Computed values

compound & symmetry & method & result \\
\hline
YScInAlO$_{6}$ & R3 & GGA-PBE & density 5.127 g/cm³; mean distance to the closest neighbouring atom 2.026 angstrom; length of lattice vector a 5.407 angstrom; cell length c 14.26 angstrom; mean nearest-neighbour (NN) distance of scandium for a coordination number of 6 2.156 angstrom; mean nearest-neighbour (NN) distance of yttrium for a coordination number of 6 2.280 angstrom \\
Zr$_{4}$Ni$_{3}$PdSn$_{4}$ & P$\bar{4}$3m & GGA-PBE & density 7.765 g/cm³; mean distance to the closest neighbouring atom 2.679 angstrom; length of lattice vector a 6.214 angstrom; mean nearest-neighbour (NN) distance of nickel for a coordination number of 8 2.676 angstrom; mean nearest-neighbour (NN) distance of palladium for a coordination number of 8 2.736 angstrom \\